gaseous Sn(OH)(acac), name: (acetylacetonato)(hydroxo)tin by binary-encounter-Bethe (BEB) theory on G0W0 levels//ωB97X-D3(BJ) (remark: this method missed its lab check) => maximum total electron-impact ionization cross section 21.4 Å²
gaseous P(NMe2)3, name: tris(dimethylamino)phosphine by binary-encounter-Bethe (BEB) theory on Hartree-Fock orbitals with an ωB97M-V threshold (remark: this method missed its lab check) => maximum total electron-impact ionization cross section 26.4 Å²